First-principles data

compound & system & functional & remark & result \\
\hline
α-cristobalite SiO$_2$(101) with 4.9 single Si-OH groups per nm² & reaction O-Ni(C5H5)* + HCOOH → O-Ni(O2CH)* + CpH (co-reactant's ligand exchange; following O-H* + NiCp2 → O-Ni(C5H5)* + CpH; the grafted Ni is bonded to one O of the surface), 1.63 nm² simulation cell & transition-state theory on ωB97M-V//r2SCAN+rVV10 & r2SCAN+rVV10 missed its lab check on barriers; a barrierless path may exist; a higher saddle may lie on the way; a spin crossing wasn't calculated; the products lie above the transition state & log10 of the number of barrier crossings per second per free site from the gas at 1 Torr, 100 °C -6.4; log10 of the number of barrier crossings per second per free site from the gas at 1 Torr, 200 °C -5.1; log10 of the number of barrier crossings per second per free site from the gas at 1 Torr, 300 °C -4.2; log10 of the number of barrier crossings per second per free site from the gas at 1 Torr, 400 °C -3.5; log10 of the surface reaction rate constant in s⁻¹, starting from the adsorbed state, at 100 °C -5.8; log10 of the surface reaction rate constant in s⁻¹, starting from the adsorbed state, at 200 °C -2.0 \\
slab of Si(110) whose top-layer atoms are each capped with one H & etch step (*Si)(*SiH)2Si• + BCl3(g) → (*Si)(*SiH)2SiCl + BCl2(g) (the dangling bond taking Cl from BCl3), lateral cell size: 1.25 nm² & transition-state theory on r2SCAN+rVV10 & this method missed its lab check on barriers; semilocal DFT tends to lower or remove radicals' barriers; the products lie above the transition state & decadic logarithm of the barrier-crossing frequency per vacant site in s⁻¹ from the gas at 1 Torr and 25 °C -9.4; decadic logarithm of the barrier-crossing frequency per vacant site in s⁻¹ from the gas at 1 Torr and 250 °C -4.4; decadic logarithm of the barrier-crossing frequency per vacant site in s⁻¹ from the gas at 1 Torr and 600 °C -1.5; log10 k (k in s⁻¹, reaction from the adsorbed state, 25 °C) -2.9; log10 k (k in s⁻¹, reaction from the adsorbed state, 250 °C) 3.8; log10 k (k in s⁻¹, reaction from the adsorbed state, 600 °C) 7.3 \\
Ge(111), with one H on each top Ge atom & etch step Br2(g) → Br (on a further Ge) + Br (on the site's own Ge), with the surface's Ge-Ge and Ge-Ge (the named bond) parted, and Ge-H formed (the first reaction of Br2 near the Ge-Ge back bond of (*Ge)3GeH), 1.25 nm² cell & transition-state theory on rev-vdW-DF2//r2SCAN+rVV10 & r2SCAN+rVV10 missed its lab check on barriers; a lower path may exist; another bond may react more easily & decadic logarithm of the barrier-crossing frequency per vacant site in s⁻¹ from the gas at 1 Torr and 25 °C -0.1; decadic logarithm of the barrier-crossing frequency per vacant site in s⁻¹ from the gas at 1 Torr and 250 °C 1.3; decadic logarithm of the barrier-crossing frequency per vacant site in s⁻¹ from the gas at 1 Torr and 600 °C 2.1; log10 k (k in s⁻¹, reaction from the adsorbed state, 25 °C) 2.9; log10 k (k in s⁻¹, reaction from the adsorbed state, 250 °C) 7.4; log10 k (k in s⁻¹, reaction from the adsorbed state, 600 °C) 9.9 \\
Si$_{0.5}$Ge$_{0.5}$(100) with Si–Ge heterodimers capped by OH at Si and H at Ge, on alternate sides of the row & etch step (*GeH)(*Si)2Si(OH) + HCl(g) → (*GeH)(*Si)SiCl(OH) + *SiH (HCl breaking the Si-Si back bond), site Si initially bonded to O (1.66 Å), Si (2.35 Å), Si (2.37 Å) and Ge (2.47 Å), 1.22 nm² cell & transition-state theory on r2SCAN+rVV10 & this method missed its lab check on barriers; a lower path may exist; one random arrangement of the alloy & common logarithm of the reaction frequency per free site in s⁻¹ at 25 °C, gas supplied at 1 Torr -14.0; common logarithm of the reaction frequency per free site in s⁻¹ at 250 °C, gas supplied at 1 Torr -6.8; common logarithm of the reaction frequency per free site in s⁻¹ at 600 °C, gas supplied at 1 Torr -2.9; log10 of the surface reaction rate constant in s⁻¹ at 25 °C, from the adsorbed state -11.6; log10 of the surface reaction rate constant in s⁻¹ at 250 °C, from the adsorbed state -1.3; log10 of the surface reaction rate constant in s⁻¹ at 600 °C, from the adsorbed state 4.3 \\
β-Si$_3$N$_4$(0001) surface with 6.0 F atoms and 6.0 NH groups per nm² & etch step (*N)2(*NH)SiF + FNO(g) → (*N)2SiF2 + *NH(NO) (FNO breaking the Si-N back bond (to *NH)), lateral cell size: 1.50 nm² & transition-state theory on RPBE//r2SCAN+rVV10 & r2SCAN+rVV10 missed its lab check on barriers; a lower path may exist & decadic logarithm of the barrier-crossing frequency per vacant site in s⁻¹ from the gas at 1 Torr and 25 °C -33.8; decadic logarithm of the barrier-crossing frequency per vacant site in s⁻¹ from the gas at 1 Torr and 250 °C -19.2; decadic logarithm of the barrier-crossing frequency per vacant site in s⁻¹ from the gas at 1 Torr and 600 °C -11.3 \\
adsorbate-free GaAs(110) & reaction Sb(CH3)3(g) → Sb(CH3)2* + CH3* (dissociative adsorption; Sb(CH3)2 goes to the As atom and CH3 to the Ga atom) at two bonded surface atoms (bare Ga and bare As), 1.35 nm² simulation cell & transition-state theory on HSE06-D3(BJ)//r2SCAN+rVV10 & r2SCAN+rVV10 missed its lab check on barriers; a higher saddle may lie on the way & log10 of the number of barrier crossings per second per free site from the gas at 1 Torr, 400 °C -4.0; log10 of the number of barrier crossings per second per free site from the gas at 1 Torr, 550 °C -3.1; log10 of the number of barrier crossings per second per free site from the gas at 1 Torr, 700 °C -2.5; log10 of the surface reaction rate constant in s⁻¹, starting from the adsorbed state, at 400 °C -1.6; log10 of the surface reaction rate constant in s⁻¹, starting from the adsorbed state, at 550 °C 1.0; log10 of the surface reaction rate constant in s⁻¹, starting from the adsorbed state, at 700 °C 2.8 \\
adsorbate-free GaSb(110) & reaction GeH4(g) → GeH3* + H* (dissociative adsorption; GeH3 goes to the Ga atom and H to the Sb atom) at two bonded surface atoms (bare Ga and bare Sb), 1.58 nm² simulation cell & transition-state theory on r2SCAN+rVV10 & this method missed its lab check on barriers & log10 of the number of barrier crossings per second per free site from the gas at 1 Torr, 400 °C -1.6; log10 of the number of barrier crossings per second per free site from the gas at 1 Torr, 550 °C -0.6; log10 of the number of barrier crossings per second per free site from the gas at 1 Torr, 700 °C 0.1; log10 of the surface reaction rate constant in s⁻¹, starting from the adsorbed state, at 400 °C 5.4; log10 of the surface reaction rate constant in s⁻¹, starting from the adsorbed state, at 550 °C 6.7; log10 of the surface reaction rate constant in s⁻¹, starting from the adsorbed state, at 700 °C 7.6 \\
clean tungsten-terminated WC(0001) surface & etch step CF4(g) → CF3 (on 3 W) + F (on 1 W) (CF4 breaking its C-F bond), in-plane supercell area: 0.88 nm2 & transition-state theory on rev-vdW-DF2//r2SCAN+rVV10 & not checked against measurements & common logarithm of the reaction frequency per free site in s⁻¹ at 25 °C, gas supplied at 1 Torr -14.8; common logarithm of the reaction frequency per free site in s⁻¹ at 250 °C, gas supplied at 1 Torr -6.8; common logarithm of the reaction frequency per free site in s⁻¹ at 600 °C, gas supplied at 1 Torr -2.2; log10 of the surface reaction rate constant in s⁻¹ at 25 °C, from the adsorbed state -6.7 \\
hydroxylated Al$_2$O$_3$(0001) of the α phase, with 15.3 bridging OH groups per nm² & reaction O-SiH2(NEt2)* + H2O → O-SiH2(OH)* + HNEt2 (co-reactant's ligand exchange; following O-H* + SiH2(NEt2)2 → O-SiH2(NEt2)* + HNEt2; the grafted Si is bonded to one O of the surface), computational cell spanning 1.37 nm^2 & transition-state theory on HSE06-D3(BJ)//r2SCAN+rVV10 & r2SCAN+rVV10 missed its lab check on barriers; a higher saddle may lie on the way & log10 of the number of barrier crossings per second per free site from the gas at 1 Torr and 100 °C -14.7; log10 of the number of barrier crossings per second per free site from the gas at 1 Torr and 200 °C -11.2; log10 of the number of barrier crossings per second per free site from the gas at 1 Torr and 300 °C -8.9; log10 of the number of barrier crossings per second per free site from the gas at 1 Torr and 400 °C -7.2; base-10 logarithm of the forward reaction rate constant (s⁻¹) from the adsorbed complex at 100 °C -12.3; base-10 logarithm of the forward reaction rate constant (s⁻¹) from the adsorbed complex at 200 °C -7.2 \\
anatase TiO$_2$(001) surface hydroxylated with 4.7 singly coordinated (terminal) OH per nm² & reaction O-H* + TiI4 → O-TiI3* + HI (first ligand exchange), 1.28 nm² simulation cell & transition-state theory on RPBE//r2SCAN+rVV10 & r2SCAN+rVV10 missed its lab check on barriers; a lower path may exist; the saddle may be that of another motion; this method's largest rise lies between other states & log10 of the number of barrier crossings per second per free site from the gas at 1 Torr, 100 °C -15.4; log10 of the number of barrier crossings per second per free site from the gas at 1 Torr, 200 °C -12.2; log10 of the number of barrier crossings per second per free site from the gas at 1 Torr, 300 °C -10.1; log10 of the number of barrier crossings per second per free site from the gas at 1 Torr, 400 °C -8.6 \\